Computed values

crystal	space group	method	result	experiment
trigonal Cd(OH)₂	P3̄m1, no. 164	r2SCAN+D4	density ρ 4.97 g/cc; decomposition energy ΔEd (compound minus competing phases) -24 meV per atom	density 4790 kg/m³ (trigonal, 288 K)
tetragonal CoNi₂Zn	P4/mmm, no. 123	r2SCAN	density ρ 8.85 g/cc; decomposition energy ΔEd (compound minus competing phases) 85 meV per atom; cohesive energy Ec 3.93 eV atom⁻¹; DOS(EF) 0.63 per eV per atom	-
tetragonal HfZrRu₄Si₂	P4/mmm, no. 123	r2SCAN	density ρ 10.37 g/cc; decomposition energy ΔEd (compound minus competing phases) 2 meV per atom; cohesive energy Ec 6.64 eV atom⁻¹	-
AgMg23Cd7InO32	Cm	r2SCANh	density ρ 4.21 g/cc	-